Simulation summary

According to DFT-r2SCAN, SnPbSSe in #160 has a formation energy of -0.53 eV atom⁻¹. According to DFT-r2SCAN, Hf2Ti3NbN6 in C2/m has a formation energy of -1.84 eV atom⁻¹. At the PBE+D3(BJ) level, BiTaO₂Se₂ in #156 shows a formation energy of -0.80 eV atom⁻¹. According to DFT-PBEsol, ScSbO₄ in #82 has a formation energy of -2.05 eV atom⁻¹. At the DFT (LDA) level, LuScAl₂O₆ in #44 (remark: doubtful: it includes the strain energy of another functional's geometry) shows a formation energy of -3.60 eV atom⁻¹. At the DFT-PBEsol level, Ga₅AlN₆ in #6 shows a formation energy of -0.77 eV atom⁻¹. According to DFT (LDA), Cu₂ZrPd in #123 (remark: doubtful: it includes the strain energy of another functional's geometry) has a formation energy of -0.10 eV atom⁻¹. At the PET-OMat-S (machine-learned potential) level, Ge₃Si₃N₈ in #5 shows a formation energy of -0.55 eV atom⁻¹. At the LAK level, Hf₂GeSiO₈ in #12 shows a formation energy of -3.02 eV atom⁻¹. At the SevenNet-0 (machine-learned potential) level, RuFe in #166 (remark: not the ground state) shows a formation energy of 0.09 eV atom⁻¹. According to DFT-PBE, ScPb₂TaSe₆ in #225 has a formation energy of -0.58 eV atom⁻¹. According to PET-OMat-S (machine-learned potential), Mg₆Zn₂AlN in #123 has a formation energy of 0.18 eV atom⁻¹.